## Ag2CdGeS3Se [Cm]
PET-OMat-S (machine-learned potential) results
remark: without LO-TO splitting
maximum zone-center phonon frequency (no LO-TO splitting): 338 1/cm

## V3Hf4Ga [Pmmm]
HISS results
mean density of states in a window of roughly ±0.2 eV centred on E_F: 0.299 states/eV per atom
DOS spin polarization near E_F: -85.80 %
largest on-site spin moment: 2.529 Bohr magnetons

## Ba2CaTaO6 [C2/m], +0.5% biaxial strain in the (001) plane
MS1 results
mean atomic volume: 15.7 A^3/atom

## CrHfF6 [I4/mmm]
N12 results
remark: doubtful
electron band mass: 1.58 m0

## AgNiIn2 [P3m1], at p = 16 GPa
GGA-PBEsol results
remark: doubtful: the k-mesh, or the interpolation on it, may be too coarse
mean density of states in a window of roughly ±0.2 eV centred on E_F: 0.438 states/eV per atom
mean Fermi velocity ⟨v_F⟩: 6.256 10⁵ m/s

## CdTiBr6 [R-3]
PET-OMAD-S (machine-learned potential) results
C44: 15.19 GPa
polycrystalline Poisson's ratio ν (Hill average): 0.256
v_L (polycrystal): 2.993 km/s
transverse wave speed c_T in a polycrystalline solid: 1.713 km/s
θ_D^el: 188.3 K

## VZnBi [I4/mmm]
r2SCAN-L results
formation enthalpy: 0.11 eV atom⁻¹

## W2VSnS8 [P3m1]
r2SCAN+rVV10 results
mean atomic volume: 19.3 A^3/atom

## IrGa [P21/c]
HSE06 results
computed E_g: 0.00 eV

## PbCdS2 [P3m1], at p = 2 GPa
SevenNet-l3i5 (machine-learned potential) results
mean atomic volume: 29.4 A^3/atom

## RbYIn2Br6 [R3], +0.8% biaxial strain in the (10-10) plane
revPBE0 results
computed E_g: 4.88 eV

## Pb2Zn5S5Se2 [R3m], on the lattice of Cd2Zn5S5Se2
SG4 results
computed E_g: 0.92 eV